ωB97X-D3(BJ) gives the transition state of the gas-phase reaction Mo(MeCp)(CO)2(NO) + Si(OH)4 → Mo(OSi(OH)3)(CO)2(NO) + MeCpH (singlet path; second reactant: a molecular model of a silanol, in a model with no Si-H; surface modeled: silica; MeCpH: 1-methylcyclopentadiene) (remark: another of the model's groups binds in the highest saddle, which may lie too low) a length of the breaking Mo–C bond of 2.62 Å, a Mo-C Mayer bond order (breaking bond) of 0.67, a length of the breaking H–O bond of 1.23 Å, a H-O Mayer bond order (breaking bond) of 0.39, a r(Mo–O) for the bond being formed of 2.21 Å and a Mayer bond order (MBO) of the Mo–O bond being formed of 0.38. ωB97X-D3(BJ) gives the reactant complex of the gas-phase ligand exchange Mo(CH2CHCH2)Cp(CO)2 + AlH3 → MoH(CH2CHCH2)(CO)2 + AlH2Cp (in the singlet electronic state) a distance between the Mo and C atoms whose bond is broken in the reaction of 2.29 Å, a molybdenum-carbon bond order from Mayer analysis for the bond that the reaction breaks of 2.00, a distance between the Al and H atoms whose bond is broken in the reaction of 1.60 Å, an aluminum-hydrogen bond order from Mayer analysis for the bond that the reaction breaks of 0.94, a distance between the Mo and H atoms that become bonded in the reaction of 4.23 Å and a Mayer bond index of the Mo-H bond that the reaction creates of 0.00. ωB97X-D3(BJ) predicts that gaseous Mo(CF3)F5⁻ (doublet, anion of: pentafluoro(trifluoromethyl)molybdenum) has an interatomic distance d(Mo-C) of 2.227 Å, a distance from the Mo centre to the nearest ligand F atom of 1.837 Å, a longest center-to-ligand Mo–F distance of 1.915 Å, a narrowest C–Mo–F angle of 78 deg, a widest angle at molybdenum between Mo–C and Mo–F bonds of 166 deg and a min ∠F-Mo-F of 87 deg. ωB97X-D3(BJ) gives the product complex of the gas-phase protolysis Mo(CH2CHCH2)Cp(CO)2 + CH3OH → Mo(CH3O)Cp(CO)2 + CH3CHCH2 (in the singlet electronic state) a distance between the Mo and C atoms whose bond is broken in the reaction of 2.30 Å, a molybdenum-carbon bond order from Mayer analysis for the bond that the reaction breaks of 1.33, a distance between the H and O atoms whose bond is broken in the reaction of 3.36 Å, a hydrogen-oxygen bond order from Mayer analysis for the bond that the reaction breaks of 0.00, a distance between the Mo and O atoms that become bonded in the reaction of 2.04 Å and a Mayer bond index of the Mo-O bond that the reaction creates of 0.76. ωB97X-D3(BJ) gives gaseous Mo(C6H6) (name: (benzene)molybdenum) a Mo(center)–C(ligand) distance of 2.156 Å. ωB97X-D3(BJ) predicts that the transition state of the gas-phase ligand exchange MoH2Cp2 + AlCl3 → MoH2CpCl + AlCpCl2 (singlet path, step 2 of 2) has a distance between the Mo and C atoms whose bond is broken in the reaction of 3.83 Å, a molybdenum-carbon bond order from Mayer analysis for the bond that the reaction breaks of 0.05, a distance between the Al and Cl atoms whose bond is broken in the reaction of 2.21 Å, an aluminum-chlorine bond order from Mayer analysis for the bond that the reaction breaks of 0.75, a distance between the Mo and Cl atoms that become bonded in the reaction of 2.47 Å and a Mayer bond index of the Mo-Cl bond that the reaction creates of 0.56. ωB97X-D3(BJ) predicts that an intermediate of the gas-phase ligand exchange MoH2Cp2 + AlH3 → MoH3Cp + AlH2Cp (singlet spin state, old bonds retained alongside the new) has a distance between the Mo and C atoms whose bond is broken in the reaction of 2.24 Å, a molybdenum-carbon bond order from Mayer analysis for the bond that the reaction breaks of 2.51, a distance between the Al and H atoms whose bond is broken in the reaction of 1.77 Å, an aluminum-hydrogen bond order from Mayer analysis for the bond that the reaction breaks of 0.32, a distance between the Mo and H atoms that become bonded in the reaction of 1.73 Å and a Mayer bond index of the Mo-H bond that the reaction creates of 0.63. ωB97X-D3(BJ) gives gaseous Mo(CO)(PF3)⁻ (doublet, anion of: carbonyl(trifluorophosphine)molybdenum) an interatomic distance d(Mo-C) of 1.861 Å, an interatomic distance d(Mo-P) of 2.144 Å and a C-Mo-P bond angle of 82 deg. ωB97X-D3(BJ) predicts that the gas-phase protolysis Mo(CH2CHCH2)Cp(CO)2 + HCOOH → Mo(HCOO)Cp(CO)2 + CH3CHCH2 has a distance between the Mo and C atoms of the reacting bond in the first reactant of 2.20 Å, a Mo–C Mayer bond order in the first reactant (reacting bond) of 1.98, a net charge on the Mo atom in reactant 1 by Hirshfeld partitioning of 0.38 e, a length of the reacting H–O bond in the second reactant of 0.97 Å and a MBO(H–O) for the reacting bond in the second reactant of 0.95. PBE0-D3(BJ) predicts that gaseous MoPhCl5 has a r(Mo-C) between the central atom and the ligand of 2.113 Å, a shortest centre–ligand Mo–Cl bond length of 2.273 Å, a longest Mo–Cl coordination distance at the Mo center of 2.357 Å, an IAO charge on the central Mo of 1.26 e and a Bader charge of the central Mo atom of 2.18 e. ωB97X-D3(BJ) gives the transition state of the gas-phase ligand exchange MoH2Cp2 + AlH3 → MoH3Cp + AlH2Cp (step 1 of the 2-step path with 2S+1 = 1) a distance between the Mo and C atoms whose bond is broken in the reaction of 2.20 Å, a molybdenum-carbon bond order from Mayer analysis for the bond that the reaction breaks of 2.00, a distance between the Al and H atoms whose bond is broken in the reaction of 1.60 Å, an aluminum-hydrogen bond order from Mayer analysis for the bond that the reaction breaks of 0.77, a distance between the Mo and H atoms that become bonded in the reaction of 2.37 Å and a Mayer bond index of the Mo-H bond that the reaction creates of 0.18. ωB97X-D3(BJ) gives the gas-phase reaction MoOCl4 + Si(CH3)(OSiH3)3 → MoO(CH3)Cl3 + SiCl(OSiH3)3 (second reactant: a molecular model of a methyl; surface modeled: a low-k organosilicate) a distance between the newly bonded Mo and C atoms in the first product of 2.16 Å, a Mayer bond index for the Mo-C bond formed in the first product of 1.03, a q_Hirshfeld(Mo) in product 1 of 0.81 e, a Si–Cl internuclear separation for the new bond in the second-listed product of 2.06 Å, a Si–Cl Mayer bond order in the second product (new bond) of 1.12 and a Hirshfeld net atomic charge on the silicon atom at the site of reaction in the second product of 0.57 e. ωB97X-D3(BJ) gives gaseous Mo(C2H4)⁺ (sextet, cation of: (ethylene)molybdenum) a Mo(center)–C(ligand) distance of 2.430 Å. ωB97X-D3(BJ) gives gaseous MoMeCl⁺ (quartet, cation of: chloro(methyl)molybdenum) an interatomic distance d(Mo-C) of 2.027 Å, an interatomic distance d(Mo-Cl) of 2.187 Å and a C-Mo-Cl bond angle of 112 deg. ωB97X-D3(BJ) predicts that gaseous Mo(CO)3⁻ (doublet, anion of: tricarbonylmolybdenum) has a Mo(center)–C(ligand) distance of 1.902 Å and an angle between two Mo–C bonds of 84 deg. ωB97X-D3(BJ) gives gaseous Mo(vinyl)F5⁻ (doublet, anion of: pentafluoro(vinyl)molybdenum) a Mo(center)–C(ligand) distance of 2.127 Å, a distance from the Mo centre to the nearest ligand F atom of 1.855 Å, a longest center-to-ligand Mo–F distance of 1.936 Å, a narrowest C–Mo–F angle of 81 deg, a widest angle at molybdenum between Mo–C and Mo–F bonds of 163 deg and a min ∠F-Mo-F of 83 deg. ωB97X-D3(BJ) gives gaseous MoMeF⁻ (sextet, anion of: fluoro(methyl)molybdenum) (remark: a ground state's spin is unsure) an interatomic distance d(Mo-C) of 2.268 Å, an interatomic distance d(Mo-F) of 2.077 Å and a C-Mo-F bond angle of 180 deg. ωB97X-D3(BJ) gives an intermediate of the gas-phase ligand exchange MoCp(CO)2(NO) + AlCl3 → MoCl(CO)2(NO) + AlCpCl2 (singlet spin state, old bonds retained alongside the new) a distance between the Mo and C atoms whose bond is broken in the reaction of 2.58 Å, a molybdenum-carbon bond order from Mayer analysis for the bond that the reaction breaks of 0.63, a distance between the Al and Cl atoms whose bond is broken in the reaction of 2.20 Å, an aluminum-chlorine bond order from Mayer analysis for the bond that the reaction breaks of 0.80, a distance between the Mo and Cl atoms that become bonded in the reaction of 2.56 Å and a Mayer bond index of the Mo-Cl bond that the reaction creates of 0.47. ωB97X-D3(BJ) gives the product complex of the gas-phase silylation Mo(CH2CHCH2)Cp(CO)2 + SiH4 → Mo(SiH3)Cp(CO)2 + CH3CHCH2 (in the singlet electronic state) a distance between the Mo and C atoms whose bond is broken in the reaction of 2.29 Å, a molybdenum-carbon bond order from Mayer analysis for the bond that the reaction breaks of 1.28, a distance between the H and Si atoms whose bond is broken in the reaction of 2.70 Å, a hydrogen-silicon bond order from Mayer analysis for the bond that the reaction breaks of 0.00, a distance between the Mo and Si atoms that become bonded in the reaction of 2.53 Å and a Mayer bond index of the Mo-Si bond that the reaction creates of 0.75. ωB97X-D3(BJ) gives the gas-phase ligand exchange MoO2I2 + Al(CH3)3 → MoO2(CH3)I + Al(CH3)2I a distance between the newly bonded Mo and C atoms in the first product of 2.09 Å, a Mayer bond index for the Mo-C bond formed in the first product of 1.06, a q_Hirshfeld(Mo) in product 1 of 0.82 e, an Al–I internuclear separation for the new bond in the second-listed product of 2.47 Å, an Al–I Mayer bond order in the second product (new bond) of 1.13 and a Hirshfeld charge on Al in the second product of 0.53 e. ωB97X-D3(BJ) predicts that the transition state of the gas-phase reaction MoH2Cp2 + Si(OH)(NH2)3 → MoH2(OSi(NH2)3)Cp + CpH (singlet path; second reactant: a molecular model of a silanol on nitride; surface modeled: silicon nitride) has a length of the breaking Mo–C bond of 2.17 Å, a Mo-C Mayer bond order (breaking bond) of 1.96, a length of the breaking H–O bond of 1.26 Å, a H-O Mayer bond order (breaking bond) of 0.34, a r(Mo–O) for the bond being formed of 2.11 Å and a Mayer bond order (MBO) of the Mo–O bond being formed of 0.45. ωB97X-D3(BJ) gives the gas-phase reaction MoH2Cp2 + Si(OH)4 → MoH2(OSi(OH)3)Cp + CpH (second reactant: a molecular model of a silanol, in a model with no Si-H; surface modeled: silica) a distance between the Mo and C atoms of the reacting bond in the first reactant of 2.22 Å, a Mo–C Mayer bond order in the first reactant (reacting bond) of 2.41, a net charge on the Mo atom in reactant 1 by Hirshfeld partitioning of 0.35 e, a length of the reacting H–O bond in the second reactant of 0.96 Å and a MBO(H–O) for the reacting bond in the second reactant of 0.94. ωB97X-D3(BJ) predicts that the gas-phase ligand exchange Mo(CH2CHCH2)Cp(CO)2 + Al(CH3)3 → Mo(CH2CHCH2)(CH3)(CO)2 + Al(CH3)2Cp has a distance between the newly bonded Mo and C atoms in the first product of 2.10 Å, a Mayer bond index for the Mo-C bond formed in the first product of 1.00, a q_Hirshfeld(Mo) in product 1 of 0.50 e, an Al–C internuclear separation for the new bond in the second-listed product of 2.26 Å, an Al–C Mayer bond order in the second product (new bond) of 1.88 and a Hirshfeld charge on Al in the second product of 0.50 e. ωB97X-D3(BJ) gives the transition state of the gas-phase silylation MoH2Cp2 + SiH4 → MoH2(SiH3)Cp + CpH (singlet pathway) a length of the breaking Mo–C bond of 2.17 Å, a Mo-C Mayer bond order (breaking bond) of 1.81, a length of the breaking H–Si bond of 2.10 Å, a H-Si Mayer bond order (breaking bond) of 0.18, a r(Mo–Si) for the bond being formed of 2.47 Å and a Mayer bond order (MBO) of the Mo–Si bond being formed of 0.86. ωB97X-D3(BJ) predicts that gaseous MoEtCl (name: chloro(ethyl)molybdenum) has a Mo(center)–C(ligand) distance of 2.091 Å, an interatomic distance d(Mo-Cl) of 2.302 Å and a C-Mo-Cl bond angle of 128 deg. ωB97X-D3(BJ) predicts that the gas-phase protolysis MoH2Cp2 + HI → MoH2CpI + CpH has a distance between the Mo and C atoms of the reacting bond in the first reactant of 2.22 Å, a Mo–C Mayer bond order in the first reactant (reacting bond) of 2.41, a net charge on the Mo atom in reactant 1 by Hirshfeld partitioning of 0.35 e, a length of the reacting H–I bond in the second reactant of 1.61 Å and a MBO(H–I) for the reacting bond in the second reactant of 0.99. ωB97X-D3(BJ) gives gaseous Mo(CO)(PF3) (name: carbonyl(trifluorophosphine)molybdenum) (remark: a ground state's spin is unsure) an interatomic distance d(Mo-C) of 1.909 Å, an interatomic distance d(Mo-P) of 2.202 Å and a C-Mo-P bond angle of 79 deg. ωB97X-D3(BJ) gives gaseous MoCp(OMe)⁺ (quartet, cation of: (cyclopentadienyl)(methoxo)molybdenum) a Mo(center)–C(ligand) distance of 2.307 Å, an interatomic distance d(Mo-O) of 1.812 Å and a Cnt–Mo–O angle (Cnt = cyclopentadienyl centroid) of 180 deg. ωB97X-D3(BJ) predicts that gaseous Mo(CO)2(NO)⁺ (singlet, cation of: dicarbonyl(nitrosyl)molybdenum) has a Mo(center)–C(ligand) distance of 1.988 Å, an interatomic distance d(Mo-N) of 1.762 Å, an angle between two Mo–C bonds of 88 deg and a C-Mo-N bond angle of 88 deg.